DFT results

Task: estimate the r2SCAN result for Hf₃FeRu₄ [P4/mmm, #123].
Answer: Fermi-level density of states g(EF) in the presence of SOC 0.25 per eV per atom and atomization energy per atom with SOC 6.50 eV atom⁻¹

Q: What does r2SCAN give for MnPd₈Te₂ [C2/m, #12]?
A: The Fermi-level density of states g(EF) in the presence of SOC is 0.39 per eV per atom.

Q: What does r2SCAN give for Sc₅TiAu₄ [P4/mmm, #123]?
A: The Fermi-level density of states g(EF) in the presence of SOC is 0.71 per eV per atom.

Q: What does r2SCAN give for Y₆Pt₅Ag [Immm, #71]?
A: The Fermi-level density of states g(EF) in the presence of SOC is 0.60 per eV per atom.

Task: estimate the r2SCAN+rVV10 result for Ni₅GaTe₂ [I4/mmm, #139].
Answer: Fermi-level density of states g(EF) in the presence of SOC 0.37 per eV per atom

Q: What does r2SCAN give for TiPd₂Pt [P4/mmm, #123]?
A: The Fermi-level density of states g(EF) in the presence of SOC is 0.22 per eV per atom.

Q: What does r2SCAN give for CuSnP₂ [I-42d, #122]?
A: The Fermi-level density of states g(EF) in the presence of SOC is 0.54 per eV per atom.

Task: estimate the r2SCAN result for Am2Nb2O7 [Cmc21].
Answer: Fermi-level density of states g(EF) in the presence of SOC 0.66 per eV per atom